Calculated properties

[HISS] NbAu₂ in P6/mmm, no. 191, (112̄0) face, 4.6 Å film: DOS within ~0.2 eV of EF = 0.928 states/eV per atom
[HISS] SrY4In5 in P4/mmm: DOS within ~0.2 eV of EF = 0.439 states/eV per atom
[HSE06] Ni₃P (trinickel phosphide), (001)-cut slab, about 10 Å thick, with Co for the outermost Ni: DOS within ~0.2 eV of EF = 0.323 states/eV per atom, near-EF spin polarization = 8.71 %, max. atomic spin moment ms = 1.756 Bohr magnetons
[v2-sregTM] YCuP in P6̄m2, no. 187, (112̄0) face, 7.8 Å film: DOS within ~0.2 eV of EF = 0.724 states/eV per atom
[WC] In₂Ge in Fm3̄m, no. 225, (1 1 0) face, 11.9 Å film: DOS within ~0.2 eV of EF = 0.564 states/eV per atom
[r2SCAN] Au₃Ag₂ in P4/m, no. 83, (1 1 0) face, 9.0 Å film (remark: doubtful): DOS within ~0.2 eV of EF = 0.320 states/eV per atom
[TM] VPt3 in P63/mmc, (0001) surface, 8.9 Å film: DOS within ~0.2 eV of EF = 0.771 states/eV per atom, near-EF spin polarization = 48.62 %, max. atomic spin moment ms = 1.325 Bohr magnetons
[MS-B86bl] Cu₂PSe₄ in I4̄2m, no. 121: DOS within ~0.2 eV of EF = 0.855 states/eV per atom